crystal & system & functional & theoretical density [g/cm^3] & effective polar phonon frequency ω_eff [cm-1] \\
\hline
polar orthorhombic (space group No. 29) HfO₂ co-substituted with Al (3.12% of cation sites) and Sc (3.12% of cation sites) plus compensating O-site vacancies (1.56% of O sites) & stress-free, Hf₃₀AlScO₆₃ SQS supercell, one configuration & r2SCAN+rVV10 & 10.129 & 312 \\